Calculated properties

We ran r2SCAN on r2SCAN+rVV10 geometries on a free-standing (10-10) film of 6 cation layers cut from wurtzite (P63mc) AlN (at -2% biaxial strain, bare) (remark: not checked against measurements) and found that its specific surface energy (mean of both faces, relative to the equally strained crystal) is 2.63 J/m^2, its energy relative to the bulk wurtzite (P63mc) phase without strain is 429.8 meV per cation, its energy of the equally strained crystal that it was cut from relative to the bulk wurtzite (P63mc) phase without strain is 25.4 meV per cation and its absolute electrostatic potential energy difference between the vacuum regions on either side of the slab is 0.00 eV.
When a free-standing (010) film of 6 cation layers cut from antipolar orthorhombic (Pbca) ZrO2 (indexed on a 10.1 × 5.3 × 5.1 Å cell, at +3% biaxial strain, bare) is calculated with r2SCAN+rVV10 (remark: not checked against measurements; it may have no barrier to the lower form; only metastable), the specific surface energy (mean of both faces, relative to the equally strained crystal) is 1.66 J/m^2, the formation energy from unstrained monoclinic (P21/c) bulk is 565.0 meV per cation, the energy relative to the most stable structure found for this film is 51 meV per cation and the absolute electrostatic potential energy difference between the vacuum regions on either side of the slab is 0.00 eV.
When a free-standing (110) film of 5 cation layers cut from polar orthorhombic (Pmn21) HfO2 (indexed on a 3.4 × 5.1 × 3.8 Å cell, bare) is calculated with PBEsol on r2SCAN+rVV10 geometries (remark: not checked against measurements), the specific surface energy (mean of both faces) is 1.34 J/m^2, the energy measured from that of the bulk P21/c monoclinic structure is 504.2 meV per cation, the E(parent bulk) − E(monoclinic P21/c bulk) is 115.1 meV per cation and the absolute electrostatic potential energy difference between the vacuum regions on either side of the slab is 0.00 eV.
When a substrate-free Hf0.5Zr0.5O2 film 8 cation layers thick, cut parallel to the (112) plane of the tetragonal P42/nmc crystal (indexed with a = 3.6 Å, b = 3.6 Å, c = 5.2 Å, alternating Hf/Zr layers, coverage of 2 H2O per 37 Å² surface cell on each side) is calculated with r2SCAN on r2SCAN+rVV10 geometries (remark: the same calculation in r2SCAN+rVV10 missed its lab check; it may have no barrier to the lower form; only metastable), the specific surface energy (mean of both faces, relative to the crystal and free H2O at 0 K) is 0.20 J/m^2.
We ran LDA on rescaled PBEsol geometries on the (2 2 -1) surface plane of cubic NiAl (Pm-3m, no. 221) (miscut from (110), not reconstructed, energetically preferred edge in PBEsol at the middle of the chemical potential range, most undercoordinated atom aluminum with 7 neighbors, 0.5 Al atoms per period above the bulk-plus-terrace count) (remark: not checked against measurements) and found that its specific surface energy (chemical potentials midway between the pure elements' limits) is 2.10 J/m^2.
When a freestanding ZnO thin film with (0001) orientation and 6 cation layers derived from the wurtzite structure (P63mc) (2 H⁺ on the negative surface balanced by as many NH2⁻ on the positive surface, adsorbed in a 36 Å² (2×2) cell) is calculated with one-shot HSE06 on r2SCAN+rVV10 orbitals and geometries (remark: not checked against measurements), the specific surface energy (mean of both faces, relative to the crystal and free NH3 at 0 K) is 0.59 J/m^2 and the energy relative to bulk wurtzite (P63mc) and isolated NH3 at 0 K is 111.4 meV per cation.
When an unsupported 4-cation-layer slab model of the rutile (P42/mnm) TiO2 (110) surface (2×1 lateral supercell (A = 38 Å²), top and bottom surfaces each carrying 2 HCl) is calculated with r2SCAN+rVV10 (remark: not checked against measurements), the specific surface energy (mean of both faces, relative to the crystal and free HCl at 0 K) is -0.09 J/m^2 and the ΔE_ads per HCl vs. the bare slab (exothermic if negative) is -1.099 eV.
We ran r2SCAN on r2SCAN+rVV10 geometries on a freestanding GaN thin film with (10-10) orientation and 6 cation layers derived from the wurtzite structure (P63mc) (2×1 lateral supercell (A = 33 Å²), top and bottom surfaces each carrying 2 HF) (remark: not checked against measurements) and found that its specific surface energy (mean of both faces, relative to the crystal and free HF at 0 K) is -0.80 J/m^2, its energy relative to bulk wurtzite (P63mc) and isolated HF at 0 K is -136.7 meV per cation and its ΔE_ads per HF vs. the bare slab (exothermic if negative) is -2.754 eV.
When the (110) surface of Mo3Al (Pm-3n) (outer planes as cut: Mo2/Mo2/Al2/Mo2 at depths of 0.0/0.9/1.8/2.6 Å) is calculated with optB88-vdW//rev-vdW-DF2 (remark: not checked against measurements), the specific surface energy (at mid-range chemical potentials) is 3.52 J/m^2.
When the (4 4 -1) surface plane of cubic RuAl (Pm-3m, no. 221) (miscut from (110), not reconstructed, energetically preferred edge in PBEsol at the middle of the chemical potential range, most undercoordinated atom aluminum with 7 neighbors, 0.5 Al atoms per period above the bulk-plus-terrace count) is calculated with LDA on rescaled PBEsol geometries (remark: not checked against measurements), the specific surface energy (chemical potentials midway between the pure elements' limits) is 2.63 J/m^2.
When an unsupported 5-cation-layer slab model of the rutile (P42/mnm) SnO2 (110) surface (uncovered surfaces) is calculated with one-shot HSE06 on r2SCAN+rVV10 orbitals and geometries (remark: not checked against measurements), the specific surface energy (mean of both faces) is 1.26 J/m^2 and the excess energy over the rutile-type (P42/mnm) bulk crystal is 337.7 meV per cation.